When Zr5Al2C3 in #166 is calculated with PET-OMAD-S (machine-learned potential), the V/N is 16.1 Å³ per atom.